crystal & space group & functional & result \\
\hline
Ti₃TaAl₂ & No. 164 & r2SCAN & average Bader charge of Ti 0.90 e; average Bader charge of Ta -0.79 e; average Bader charge of Al -0.95 e \\
V₅Co & No. 65 & r2SCAN & average Bader charge of V 0.24 e; average Bader charge of Co -1.20 e \\
Fe4NiIr7 & P-3m1 & r2SCAN & average Bader charge of Fe 0.60 e; average Bader charge of Ni 0.31 e; average Bader charge of Ir -0.39 e \\
HfAu₅ & No. 65 & r2SCAN & average Bader charge of Hf 1.99 e; average Bader charge of Au -0.40 e \\
SrCaLa2Ir & P4/mmm & r2SCAN & average Bader charge of Sr 0.66 e; average Bader charge of Ca 1.21 e; average Bader charge of La 0.42 e; average Bader charge of Ir -2.72 e \\
La₆RuAu₂ & No. 14 & r2SCAN & average Bader charge of La 0.95 e; average Bader charge of Ru -1.80 e; average Bader charge of Au -1.96 e \\
EuIrAgH6 & F-43m & r2SCAN & average Bader charge of Eu 1.50 e; average Bader charge of Ir 0.00 e; average Bader charge of Ag 0.42 e; average Bader charge of H -0.32 e \\
Y₂Pd₄ZnSi₃ & No. 115 & r2SCAN & average Bader charge of Y 1.80 e; average Bader charge of Pd -1.10 e; average Bader charge of Zn 0.22 e; average Bader charge of Si 0.19 e \\
C13H20BrNO2 & P-1 & r2SCAN+rVV10 & average Bader charge of C 0.17 e; average Bader charge of H 0.10 e; average Bader charge of O -1.18 e; average Bader charge of N -1.02 e; average Bader charge of Br -0.75 e \\
Sc₂MgNi₃ & No. 123 & r2SCAN & average Bader charge of Sc 1.48 e; average Bader charge of Mg 1.55 e; average Bader charge of Ni -1.50 e \\
Y4SiTeS2 & P2/m & r2SCAN & average Bader charge of Y 1.73 e; average Bader charge of Si -2.17 e; average Bader charge of Te -1.45 e; average Bader charge of S -1.64 e \\
TaRuPdPt & No. 47 & r2SCAN & average Bader charge of Ta 1.62 e; average Bader charge of Ru -0.30 e; average Bader charge of Pd -0.42 e; average Bader charge of Pt -0.90 e \\
YIn₂AlSe₆ & No. 15 & r2SCAN+rVV10 & average Bader charge of Y 1.99 e; average Bader charge of In 1.19 e; average Bader charge of Al 2.20 e; average Bader charge of Se -1.10 e \\
Rb₂Tl₂PbCl₆ & No. 12 & r2SCAN+rVV10 & average Bader charge of Rb 0.86 e; average Bader charge of Tl 0.74 e; average Bader charge of Pb 1.31 e; average Bader charge of Cl -0.75 e \\
CsMn(SCN)₃ & No. 14 & r2SCAN & average Bader charge of Cs 0.88 e; average Bader charge of Mn 1.48 e; average Bader charge of C 0.55 e; average Bader charge of N -1.46 e; average Bader charge of S 0.12 e \\
Sc4Mg3Pd & P4/mmm & r2SCAN & average Bader charge of Sc 1.08 e; average Bader charge of Mg -0.64 e; average Bader charge of Pd -2.40 e \\